Computed values

At the r2SCAN level, Ti<sub>3</sub>OsB<sub>4</sub> (Pmmm) shows a mass density of 7.80 g/cm^3, a signed distance to the hull of all other phases (positive above) of 11 meV per atom, a cohesive energy of 6.89 eV atom⁻¹ and a density of states at the Fermi level of 0.19 per eV per atom.
At the r2SCAN level, V<sub>2</sub>ReCo (P4/mmm) shows a mass density of 11.09 g/cm^3, a signed distance to the hull of all other phases (positive above) of 32 meV per atom, a cohesive energy of 5.67 eV atom⁻¹ and a density of states at the Fermi level of 0.47 per eV per atom.
At the r²SCAN+rVV10 level, AlTe<sub>2</sub>Br<sub>4</sub> (I4/mmm) shows a mass density of 3.91 g/cm^3, a signed distance to the hull of all other phases (positive above) of 42 meV per atom and a cohesive energy of 2.85 eV atom⁻¹.
At the r²SCAN+rVV10 level, Sc<sub>3</sub>Ti<sub>2</sub>Ta<sub>2</sub>AlB<sub>8</sub>C<sub>2</sub> (P-6m2) shows a mass density of 6.31 g/cm^3, a signed distance to the hull of all other phases (positive above) of 46 meV per atom, a cohesive energy of 6.95 eV atom⁻¹ and a density of states at the Fermi level of 0.23 per eV per atom.
At the r2SCAN level, TiTa<sub>8</sub>V (R-3m) shows a mass density of 14.61 g/cm^3, a signed distance to the hull of all other phases (positive above) of 68 meV per atom, a cohesive energy of 7.26 eV atom⁻¹ and a density of states at the Fermi level of 1.32 per eV per atom.
According to r2SCAN, YMgIr (P-62m) has a mass density of 8.27 g/cm^3, a signed distance to the hull of all other phases (positive above) of 8 meV per atom, a cohesive energy of 5.02 eV atom⁻¹ and a density of states at the Fermi level of 0.43 per eV per atom.
According to r2SCAN, Ni<sub>4</sub>Zn<sub>3</sub>Al<sub>6</sub>Si (P6<sub>3</sub>/mmc) has a mass density of 5.53 g/cm^3, a signed distance to the hull of all other phases (positive above) of 84 meV per atom, a cohesive energy of 3.89 eV atom⁻¹ and a density of states at the Fermi level of 0.28 per eV per atom.
At the r2SCAN level, ZrTi<sub>3</sub>Fe<sub>4</sub>Sb<sub>4</sub> (P-43m) shows a mass density of 7.09 g/cm^3, a signed distance to the hull of all other phases (positive above) of 52 meV per atom, a cohesive energy of 4.42 eV atom⁻¹ and a density of states at the Fermi level of 0.38 per eV per atom.
At the r2SCAN level, VW<sub>3</sub>B<sub>2</sub> (Cm) shows a mass density of 14.59 g/cm^3, a cohesive energy of 7.23 eV atom⁻¹ and a density of states at the Fermi level of 0.548 per eV per atom.
At the r2SCAN level, Hf<sub>2</sub>SiB (I4<sub>1</sub>md) shows a mass density of 11.09 g/cm^3, a signed distance to the hull of all other phases (positive above) of 169 meV per atom, a cohesive energy of 6.66 eV atom⁻¹ and a density of states at the Fermi level of 0.32 per eV per atom.
According to r2SCAN, Hf<sub>6</sub>PtAlSb (P-6) has a mass density of 12.63 g/cm^3, a signed distance to the hull of all other phases (positive above) of 0 meV per atom, a cohesive energy of 6.16 eV atom⁻¹ and a density of states at the Fermi level of 0.55 per eV per atom.
At the r2SCAN level, LuRu2Ga (Fm-3m) shows a mass density of 11.81 g/cm^3, a signed distance to the hull of all other phases (positive above) of 138 meV per atom, a cohesive energy of 5.27 eV atom⁻¹ and a density of states at the Fermi level of 1.24 per eV per atom.
According to r2SCAN, TaRu<sub>2</sub>Zn (Fm-3m) has a mass density of 12.86 g/cm^3, a signed distance to the hull of all other phases (positive above) of 8 meV per atom, a cohesive energy of 5.90 eV atom⁻¹ and a density of states at the Fermi level of 0.83 per eV per atom.
At the r2SCAN level, Rb<sub>2</sub>CaHf<sub>3</sub>O<sub>8</sub> (R-3m) shows a mass density of 5.93 g/cm^3, a signed distance to the hull of all other phases (positive above) of 61 meV per atom and a cohesive energy of 6.47 eV atom⁻¹.
At the rev-vdW-DF2 level, Ta<sub>6</sub>CN<sub>2</sub> (P312) shows a mass density of 15.47 g/cm^3, a signed distance to the hull of all other phases (positive above) of -13 meV per atom and a density of states at the Fermi level of 0.30 per eV per atom.
At the r²SCAN+rVV10 level, PbCd<sub>7</sub>Te<sub>8</sub> (F-43m) shows a mass density of 5.78 g/cm^3 and a cohesive energy of 2.46 eV atom⁻¹.
According to r2SCAN, Hf2AlN MAX phase (P63/mmc) has a mass density of 10.57 g/cm^3, a signed distance to the hull of all other phases (positive above) of 34 meV per atom, a cohesive energy of 6.45 eV atom⁻¹ and a density of states at the Fermi level of 0.32 per eV per atom.
At the r2SCAN level, CdIn2GeN4 (I-42m) shows a mass density of 6.83 g/cm^3, a signed distance to the hull of all other phases (positive above) of 16 meV per atom and a cohesive energy of 3.70 eV atom⁻¹.
At the PBEsol level, thortveitite-type Zn<sub>2</sub>V<sub>2</sub>O<sub>7</sub> shows a mass density of 4.34 g/cm^3 and a signed distance to the hull of all other phases (positive above) of 23 meV per atom.
According to r2SCAN, Ba<sub>3</sub>SrPb<sub>2</sub>Ti<sub>2</sub>O<sub>12</sub> (R-3) has a mass density of 7.16 g/cm^3, a signed distance to the hull of all other phases (positive above) of 26 meV per atom and a cohesive energy of 5.50 eV atom⁻¹.
According to r2SCAN, NaSi<sub>2</sub>N<sub>3</sub> (P3<sub>1</sub>) has a mass density of 3.21 g/cm^3, a signed distance to the hull of all other phases (positive above) of 210 meV per atom and a cohesive energy of 5.14 eV atom⁻¹.
At the r2SCAN level, Ta<sub>2</sub>Si (I4/mcm) shows a mass density of 13.49 g/cm^3, a signed distance to the hull of all other phases (positive above) of -4 meV per atom, a cohesive energy of 7.47 eV atom⁻¹ and a density of states at the Fermi level of 0.47 per eV per atom. When Ta2Si (I4/mcm) is measured, the density is 13.54 g/cm³ (X-ray).
According to PBEsol, HfNi<sub>2</sub>Si<sub>2</sub> (I4/mmm) has a mass density of 8.83 g/cm^3 and a density of states at the Fermi level of 0.49 per eV per atom.
According to r2SCAN, YRh<sub>6</sub>Ge<sub>4</sub> (P-6m2) has a mass density of 9.80 g/cm^3, a signed distance to the hull of all other phases (positive above) of -37 meV per atom, a cohesive energy of 5.53 eV atom⁻¹ and a density of states at the Fermi level of 0.35 per eV per atom.
According to PBEsol, Ca4Bi3Sb (P3m1) has a mass density of 5.81 g/cm^3, a signed distance to the hull of all other phases (positive above) of 36 meV per atom and a density of states at the Fermi level of 0.11 per eV per atom.
According to r2SCAN, Y<sub>3</sub>MgNi<sub>2</sub>Rh<sub>3</sub> (I4mm) has a mass density of 7.32 g/cm^3, a signed distance to the hull of all other phases (positive above) of 185 meV per atom, a cohesive energy of 4.89 eV atom⁻¹ and a density of states at the Fermi level of 0.54 per eV per atom.
According to r2SCAN, Al<sub>2</sub>VO<sub>4</sub> (Imma) has a mass density of 4.19 g/cm^3 and a cohesive energy of 6.27 eV atom⁻¹.
At the r2SCAN level, Re<sub>20</sub>Zn<sub>3</sub>Al<sub>7</sub> (P4/mmm) shows a mass density of 16.00 g/cm^3 and a density of states at the Fermi level of 0.47 per eV per atom.
At the r2SCAN level, MnFe<sub>4</sub>CoRh<sub>2</sub> (P4mm) shows a mass density of 8.86 g/cm^3, a signed distance to the hull of all other phases (positive above) of 39 meV per atom, a cohesive energy of 4.90 eV atom⁻¹ and a density of states at the Fermi level of 0.33 per eV per atom.
At the r2SCAN level, Ti6SnN3 (Cmc21) shows a mass density of 5.71 g/cm^3, a signed distance to the hull of all other phases (positive above) of 82 meV per atom, a cohesive energy of 5.87 eV atom⁻¹ and a density of states at the Fermi level of 0.45 per eV per atom.
According to r2SCAN, Ta<sub>3</sub>P (I-4) has a mass density of 14.67 g/cm^3, a signed distance to the hull of all other phases (positive above) of 23 meV per atom, a cohesive energy of 7.46 eV atom⁻¹ and a density of states at the Fermi level of 0.53 per eV per atom. In the lab, Ta3P (P42/n) shows a density of 14.746 g/cm³ (X-ray).
At the r2SCAN level, PbY<sub>2</sub>TiTa<sub>2</sub>O<sub>12</sub> (P-1) shows a mass density of 7.42 g/cm^3, a signed distance to the hull of all other phases (positive above) of 26 meV per atom and a cohesive energy of 6.72 eV atom⁻¹.